Simulation summary

Crystal & System & Method & Remark & Initial-state O 1s core-level binding energy shift relative to the O average in the defect-free film [eV] & Initial-state contribution to the O 1s binding energy shift, referenced to the same atom with no defect present [eV] \\
\hline
amorphous indium-zinc oxide (1:5 In:Zn) & O atom (bonded to 1 In and 4 Zn; 2.50 Å from the defect) at an O vacancy holding one H (charge -1; as H on metal; the missing O was bonded to 4 Zn; nearest metals Zn at 1.7 Å, Zn at 1.8 Å, Zn at 1.9 Å, Zn at 2.1 Å and Zn at 3.2 Å) & r2SCAN & not checked against measurements; a learned potential made the glass; it may ionize in a larger cell; metals trap two of the electrons, and in HSE06 such forms are almost never as stable as charge +1; without the cell's charged background, about 0.2 eV higher per unit of positive charge; with the core hole its sign may differ & -0.15 & 0.08 \\
amorphous In-Ga oxide (In:Ga = 1:2) & O atom (bonded to 4 Ga; 2.71 Å from the defect) at an O vacancy (charge 0; the missing O was bonded to 1 In and 2 Ga; nearest metals Ga at 1.6 Å, In at 1.7 Å, Ga at 1.9 Å, Ga at 3.0 Å and Ga at 3.4 Å) & r2SCAN & not checked against measurements; a learned potential made the glass; with the core hole its sign may differ & 0.53 & 0.01 \\
amorphous indium-zinc oxide (1:3 In:Zn) & O atom (bonded to 1 In and 2 Zn; 1.62 Å from the defect) at interstitial H (charge -1; as a hydroxyl; nearest metals Zn at 2.3 Å, Zn at 2.4 Å, Zn at 2.4 Å, In at 2.7 Å and Zn at 2.8 Å) & r2SCAN & not checked against measurements; a learned potential made the glass; it may ionize in a larger cell; metals trap two of the electrons, and in HSE06 such forms are almost never as stable as charge +1; includes a lasting rearrangement of the glass; without the cell's charged background, about 0.2 eV higher per unit of positive charge; with the core hole its sign may differ & -0.23 & 0.11 \\
amorphous indium-gallium oxide (1:1 In:Ga) & O atom (bonded to 2 In and 1 Ga; 3.73 Å from the defect) at an O vacancy holding two H (charge 0; as two H on metals; the missing O was bonded to 3 Ga; nearest metals Ga at 1.6 Å, Ga at 2.1 Å, Ga at 2.4 Å, In at 3.3 Å and Ga at 3.4 Å) & r2SCAN & not checked against measurements; a learned potential made the glass; includes a lasting rearrangement of the glass; with the core hole its sign may differ & -0.32 & 0.09 \\
In-Ga-Zn oxide (amorphous, 2:3:1 metal atomic ratio) & O atom (neighbours Ga at 1.89 Å (which has 5 O), In at 2.12 Å (5 O), In at 2.34 Å (6 O), In at 2.42 Å (4 O); 2.52 Å from the defect) at an O vacancy (charge 0; the missing O was bonded to 2 In, 1 Ga and 1 Zn; nearest metals In at 1.9 Å, Ga at 2.2 Å, Zn at 2.4 Å, In at 2.8 Å and Ga at 3.5 Å) & r2SCAN & not checked against measurements; a learned potential made the glass; with the core hole its sign may differ & 0.47 & 0.58 \\
In-Ga-Zn oxide (amorphous, 1:3:2 metal atomic ratio) & O atom (bonded to 2 In and 2 Zn; 2.95 Å from the defect) at interstitial H (charge -1; as a hydroxyl; nearest metals Ga at 2.3 Å, Zn at 2.5 Å, Zn at 3.0 Å, In at 3.2 Å and Zn at 3.4 Å) & r2SCAN & not checked against measurements; a learned potential made the glass; metals trap two of the electrons, and in HSE06 such forms are almost never as stable as charge +1; without the cell's charged background, about 0.2 eV higher per unit of positive charge; with the core hole its sign may differ & 0.14 & -0.02 \\
In-Ga-Zn oxide (amorphous, 5:1:3 metal atomic ratio) & O atom (bonded to 3 In and 1 Zn; 3.58 Å from the defect) at interstitial H (charge -1; as H on metal; nearest metals Zn at 1.7 Å, In at 1.9 Å, In at 2.7 Å, In at 3.3 Å and Ga at 3.3 Å) & r2SCAN & not checked against measurements; a learned potential made the glass; usually not the lowest form at this charge; without the cell's charged background, about 0.2 eV higher per unit of positive charge; with the core hole its sign may differ & -0.16 & -0.07 \\
amorphous gallium-zinc oxide (1:5 Ga:Zn) & O atom (bonded to 2 Ga and 1 Zn; 3.05 Å from the defect) at an O vacancy holding one H (charge +1; as H on metal; the missing O was bonded to 1 Ga and 3 Zn; nearest metals Ga at 1.8 Å, Zn at 2.0 Å, Zn at 2.5 Å, Zn at 2.7 Å and Ga at 3.2 Å) & r2SCAN & not checked against measurements; a learned potential made the glass; without the cell's charged background, about 0.2 eV higher per unit of positive charge; with the core hole its sign may differ & 0.28 & 0.15 \\
amorphous In-Ga oxide (In:Ga = 1:5) & O atom (bonded to 3 Ga; 3.19 Å from the defect) at an O vacancy (charge +2; the missing O was bonded to 1 In and 2 Ga; nearest metals Ga at 2.1 Å, Ga at 2.4 Å, In at 2.5 Å, Ga at 3.6 Å and Ga at 3.6 Å) & r2SCAN & not checked against measurements; a learned potential made the glass; includes a lasting rearrangement of the glass; without the cell's charged background, about 0.2 eV higher per unit of positive charge; with the core hole its sign may differ & 0.17 & 0.26 \\
In-Ga-Zn oxide (amorphous, 1:4:1 metal atomic ratio) & O atom (bonded to 3 In and 1 Ga; 3.61 Å from the defect) at interstitial H (charge -1; as a hydroxyl; nearest metals Ga at 2.2 Å, Ga at 2.7 Å, Ga at 2.7 Å, Ga at 2.8 Å and In at 3.0 Å) & r2SCAN & not checked against measurements; a learned potential made the glass; metals trap two of the electrons, and in HSE06 such forms are almost never as stable as charge +1; includes a lasting rearrangement of the glass; without the cell's charged background, about 0.2 eV higher per unit of positive charge; with the core hole its sign may differ & -0.34 & -0.28 \\
In-Ga-Zn oxide (amorphous, 3:2:1 metal atomic ratio) & O atom (neighbours Ga at 1.80 Å (which has 4 O), In at 2.15 Å (6 O), In at 2.22 Å (6 O); 2.6 Å from the defect) at an O vacancy (charge 0; the missing O was bonded to 1 In, 2 Ga and 1 Zn; nearest metals Ga at 1.8 Å, In at 1.8 Å, Zn at 2.5 Å, Ga at 2.5 Å and Ga at 3.5 Å) & r2SCAN & not checked against measurements; a learned potential made the glass; with the core hole its sign may differ & 0.42 & 0.53 \\
amorphous Ga-Zn oxide (Ga:Zn = 1:1) & O atom (bonded to 2 Ga and 1 Zn; 2.81 Å from the defect) at an O vacancy holding one H (charge -1; as H on metal; the missing O was bonded to 2 Ga and 1 Zn; nearest metals Ga at 1.7 Å, Ga at 2.0 Å, Zn at 2.2 Å, Ga at 3.6 Å and Ga at 3.6 Å) & r2SCAN & not checked against measurements; a learned potential made the glass; metals trap two of the electrons; without the cell's charged background, about 0.2 eV higher per unit of positive charge; with the core hole its sign may differ & -0.26 & 0.01 \\
amorphous indium-zinc oxide (5:1 In:Zn) & O atom (bonded to 4 In; 3.57 Å from the defect) at interstitial H (charge -1; as a hydroxyl; nearest metals In at 2.4 Å, Zn at 2.5 Å, In at 2.7 Å, In at 2.9 Å and In at 2.9 Å) & r2SCAN & not checked against measurements; a learned potential made the glass; it may ionize in a larger cell; metals trap two of the electrons, and in HSE06 such forms are almost never as stable as charge +1; without the cell's charged background, about 0.2 eV higher per unit of positive charge; with the core hole its sign may differ & 0.06 & -0.10 \\
In-Ga-Zn oxide (amorphous, 4:1:1 metal atomic ratio) & O atom (neighbours In at 2.02 Å (which has 5 O), In at 2.03 Å (6 O), Zn at 2.09 Å (5 O); 3.99 Å from the defect) at an O vacancy (charge +2; the missing O was bonded to 4 In; nearest metals In at 2.0 Å, In at 2.6 Å, In at 2.6 Å, In at 2.7 Å and In at 3.6 Å) & r2SCAN & not checked against measurements; a learned potential made the glass; includes a lasting rearrangement of the glass; without the cell's charged background, about 0.2 eV higher per unit of positive charge; with the core hole its sign may differ & -0.75 & -1.16 \\
amorphous Ga2O3 & O atom (bonded to 3 Ga; 3.37 Å from the defect) at an O vacancy (charge 0; the missing O was bonded to 3 Ga; nearest metals Ga at 1.4 Å, Ga at 1.7 Å, Ga at 2.3 Å, Ga at 3.3 Å and Ga at 3.4 Å) & r2SCAN & not checked against measurements; a learned potential made the glass; includes a lasting rearrangement of the glass; with the core hole its sign may differ & 0.36 & 0.10 \\
amorphous indium-gallium oxide (3:1 In:Ga) & O atom (bonded to 4 In; 3.53 Å from the defect) at interstitial H (charge -1; as a hydroxyl; nearest metals In at 2.6 Å, In at 2.6 Å, In at 3.0 Å, In at 3.0 Å and Ga at 3.2 Å) & r2SCAN & not checked against measurements; a learned potential made the glass; it may ionize in a larger cell; metals trap two of the electrons, and in HSE06 such forms are almost never as stable as charge +1; includes a lasting rearrangement of the glass; without the cell's charged background, about 0.2 eV higher per unit of positive charge; with the core hole its sign may differ & 0.18 & 0.04 \\